Calculated properties

Au at the Σ7 [-111] symmetric tilt boundary with a (321) boundary plane in bcc Mo, Mo substitutional site, 2.3 Å off the boundary plane, 1 solute/0.93 nm² / r²SCAN (remark: this method missed its lab check) / segregation energy relative to a substitutional site in bulk Mo (negative = favorable segregation): -0.58 eV